Computed values

When YAgNi [Imma] is calculated with PBEsol, the bulk modulus B is 109 GPa.